formula, space group, method, remark, B/G, longitudinal speed of sound [km/s], shear wave velocity [km/s], Debye velocity [km/s], Debye temp. [K], amorphous limit of the lattice thermal conductivity [W/m·K]
Sr₂ZnGa₃Ge₄, No. 115, DFT (r2SCAN), "metallic, and in good metals electrons carry most of the heat", 2.20, 4.13, 2.20, 2.45, 263, 0.61
BiFeVO₅, No. 2, r2SCAN+U, -, 1.80, 4.11, 2.32, 2.58, 320, 0.85
C17H14Cu2I2NP, P-1, r2SCAN+rVV10, -, 2.55, 2.55, 1.29, 1.45, 188, 0.54
CaTe₂O₅, No. 14, DFT (r2SCAN), -, 1.70, 3.52, 2.02, 2.25, 260, 0.63
Heusler Ru2TaAl, Fm-3m, DFT (r2SCAN), -, 1.74, 6.27, 3.58, 3.98, 485, 1.3
CsUF₆, No. 148, r2SCAN+U, -, 2.02, 2.12, 1.16, 1.29, 143, 0.34
BiCu3Ni4O12, Im-3, r2SCAN+U, "metallic, and in good metals electrons carry most of the heat", 2.21, 6.67, 3.54, 3.96, 557, 1.7
Sr₇Al₄Si₉, No. 42, DFT (r2SCAN), "metallic, and in good metals electrons carry most of the heat", 1.43, 5.52, 3.32, 3.67, 373, 0.79
Ag₃HfTe₄, No. 215, r2SCAN+rVV10, "metallic, and in good metals electrons carry most of the heat", 4.25, 1.92, 0.81, 0.92, 87, 0.20
MnTi4Se8, C2/m, DFT (r2SCAN), "metallic, and in good metals electrons carry most of the heat", 1.38, 4.16, 2.53, 2.79, 299, 0.66
Sc₅Rh₄Cu, No. 123, DFT (r2SCAN), "metallic, and in good metals electrons carry most of the heat", 2.25, 5.56, 2.94, 3.29, 383, 0.98
BaC2O4·2H2O, P21/c, r2SCAN+rVV10, -, 2.49, 4.60, 2.35, 2.64, 358, 1.1